First-principles data

r2SCAN+D4 predicts that Ga6PSb3As2 (space group #5) (remark: doubtful: it includes the strain energy of another functional's geometry) has a mixing energy relative to Ga6PAs5 and Ga6PSb5 in the C2 structure of 33.77 meV atom⁻¹.